* In₃P₂As(100) surface [I4̄m2, no. 119], film 8.5 angstroms in thickness: PBE+D3(BJ) (remark: doubtful: it includes the strain energy of another functional's geometry) surface energy per unit area 0.7 J/m²
* m-zirconia(001) surface, film 10.4 angstroms in thickness: MACE-MPA-0+D3(BJ) (machine-learned potential) surface energy per unit area 1.5 J/m²; vs measured: ZrO2 (monoclinic, P21/c): mean surface energy = 3.4 J/m² (surface enthalpy, anhydrous surface, averaged over facets, calorimetry on nanoparticles)
* magnesium phosphide (Mg₃P₂) [P3̄m1, no. 164], (101̄1) surface, film 12.5 angstroms in thickness: LAK (remark: doubtful: it includes the strain energy of another functional's geometry) surface energy per unit area 1.0 J/m²
* In₃P₂Sb(112̄0) surface [P3m1, no. 156], film 8.7 angstroms in thickness: GGA-PBE surface energy per unit area 0.4 J/m²